Computed values

HSE12s gives Cu4SiGeTe6 (Cm) a cell volume per atom of 26.9 Å3/atom. GGA-PBEsol predicts that NiIrCu6 (P4/mmm) (under biaxial strain of -1% in the (001) plane) has a cell volume per atom of 11.6 Å3/atom. rev-vdW-DF2 predicts that Po3P2 (R-3m) has a cell volume per atom of 27.8 Å3/atom. PET-OMat-S (machine-learned potential) gives MgHf2Ni4Al (P-3m1) a cell volume per atom of 14.8 Å3/atom. r²SCAN predicts that Ca2Ti2S3O3 (Fmm2) has a cell volume per atom of 16.0 Å3/atom. DFT-LDA predicts that Mg2Y3 (P4/mmm) has a cell volume per atom of 26.3 Å3/atom. rev-vdW-DF2 gives Al4S3Se2Te (Cm) a cell volume per atom of 21.3 Å3/atom. r²SCAN gives CsRbAuBr4 (Pmmm) a cell volume per atom of 40.5 Å3/atom.